Computed values

When trigonal Mg3Cd3S4Se2 [P3m1] (biaxially strained by -1.5% in the (0001) plane) is calculated with PBEsol+D3, the hole mass (harmonic mean over directions) is 0.462 m_e.
We ran r2SCAN on monoclinic Ba2Hg4Si3GeO14 [Pm] and found that its hole mass (harmonic mean over directions) is 2.437 m_e.
When Sn3As2Se6 [P-3] is calculated with PET-MAD-S 1.6 (machine-learned potential), the shear modulus (Hill average) is 13.12 GPa, the Young's modulus (Hill average) is 34.79 GPa, the elastic constant C11 is 49.62 GPa, the elastic constant C12 is 28.86 GPa, the elastic constant C13 is 25.08 GPa and the elastic constant C33 is 44.05 GPa.
We ran PBEsol on ScNb3C2P2 [P3m1] (-0.5% uniaxial strain along [1-100]) and found that its density of states within about 0.2 eV of the Fermi level is 0.231 states/eV per atom, its energy relative to the unstrained cell is 0.298 meV/atom and its uniaxial stress, positive in tension is -1.446 GPa.
We ran OFR2 on rhombohedral As2SeTe2 [R-3m] (remark: doubtful: it includes the strain energy of another functional's geometry) and found that its formation energy is -0.1 eV/atom.
When orthorhombic CoAl2SO8 [Cmmm] (biaxially strained by +1.6% in the (001) plane) is calculated with HSE06, the volume is 9 Å³/atom.
We ran HSE06 on tetragonal IrMn8 [I4/mmm] (remark: not the ground state; doubtful) and found that its calculated band gap is 0.0 eV.
We ran SevenNet-l3i5+D3(BJ) (machine-learned potential) on orthorhombic lanthanum tantalate (+1.5% [001]/[100] shear strain) and found that its energy relative to the unstrained cell is 0.872 meV/atom and its shear stress is 1.360 GPa.
We ran r2SCAN on tetragonal La2Co4InGa3 [P-4m2] (uniaxial [001] strain of -0.5%) and found that its volume is 18 Å³/atom.
We ran PBEsol on trigonal ScInAl2N4 [P3m1] (uniaxial [0001] strain of -2%) and found that its static dielectric constant is 11.
When tetragonal Pb2Zn2SeTe3 [P-4m2] is calculated with WC (remark: doubtful: it includes the strain energy of another functional's geometry), the formation energy is -0.2 eV/atom.
When Nb7Co6 [R-3m] (at 4 GPa) is calculated with r2SCAN, the lattice constant a is 4.923 Å, the lattice constant c is 25.70 Å, the density is 9.268 g/cm³, the mean distance to the nearest neighbour is 2.514 Å, the shortest distance from Nb to its first shell of neighbours is 2.486 Å and the longest distance from Nb to its first shell of neighbours is 3.126 Å.